{"compound": "TaRhCuGa", "space_group": "F-43m", "system": "(110) surface, 10.8 Å film", "method": "optB88-vdW", "remark": "doubtful: it includes the strain energy of another functional's geometry", "surface energy per unit area [J m-2]": 1.83}
{"compound": "GaInAs2", "space_group": "Pmc21", "system": "(110) surface, 3.6 Å film", "method": "sX-LDA", "remark": "doubtful: it includes the strain energy of another functional's geometry", "surface energy per unit area [J m-2]": 0.53}
{"compound": "trigonal Nb₃WCN₃(112̄0)", "space_group": "P3m1", "system": "5.9 Å film", "method": "DFT (r2SCAN)", "surface energy per unit area [J m-2]": 3.25}
{"compound": "triclinic Lu₄Hf₃O₁₂(110)", "space_group": "P1̄", "system": "7.8 Å film", "method": "SG4", "remark": "doubtful: it includes the strain energy of another functional's geometry", "surface energy per unit area [J m-2]": 1.20}
{"compound": "hexagonal La₃FeGa₃Ge₂(101̄0)", "space_group": "P6̄2m", "system": "18.5 Å film", "method": "r2SCAN+rVV10", "surface energy per unit area [J m-2]": 1.04}
{"compound": "orthorhombic Ca₃PbH₂(110)", "space_group": "Cmcm", "system": "6.9 Å film", "method": "PET-MAD-S 1.6 (machine-learned potential)", "surface energy per unit area [J m-2]": 0.82}
{"compound": "tetragonal Sc₅Pd₄Au(110)", "space_group": "P4/mmm", "system": "9.2 Å film", "method": "DFT (PBEsol)", "surface energy per unit area [J m-2]": 1.27}
{"compound": "monoclinic Fe₁₀Si(100)", "space_group": "C2/m", "system": "9.9 Å film", "method": "DFT (PBEsol)", "surface energy per unit area [J m-2]": 3.22}
{"compound": "SrSeO4", "space_group": "P21/c", "system": "(001) surface, 10.4 Å film", "method": "LAK", "remark": "doubtful: it includes the strain energy of another functional's geometry", "surface energy per unit area [J m-2]": 0.49}
{"compound": "tetragonal WPt₃Cu₂(101)", "space_group": "P4/mmm", "system": "5.4 Å film", "method": "DFT (PBEsol)", "surface energy per unit area [J m-2]": 2.21}
{"compound": "cubic TaV₂Ru(110)", "space_group": "F4̄3m", "system": "4.3 Å film", "method": "hybrid DFT (HSE06)", "remark": "doubtful: it includes the strain energy of another functional's geometry", "surface energy per unit area [J m-2]": 2.80}
{"compound": "half-Heusler TiIrAs", "space_group": "F-43m", "system": "(110) surface, 6.2 Å film", "method": "DFT (r2SCAN)", "surface energy per unit area [J m-2]": 1.91}
{"compound": "NaAlI4", "space_group": "I-4", "system": "(100) surface, 17.8 Å film", "method": "PBEsol+D3(BJ)", "remark": "doubtful: it includes the strain energy of another functional's geometry", "surface energy per unit area [J m-2]": 0.11}
{"compound": "monoclinic Ti₄CoAl₃(010)", "space_group": "Cm", "system": "7.5 Å film", "method": "DFT (r2SCAN)", "surface energy per unit area [J m-2]": 1.93}
{"compound": "tetragonal Pt₅Pd(110)", "space_group": "P4/mmm", "system": "3.9 Å film", "method": "MACE-MPA-0 (machine-learned potential)", "surface energy per unit area [J m-2]": 1.85}
{"compound": "tetragonal BaAl₂Ge₂(100)", "space_group": "I4/mmm", "system": "6.4 Å film", "method": "vdW-DF2", "remark": "doubtful: it includes the strain energy of another functional's geometry", "surface energy per unit area [J m-2]": 0.51}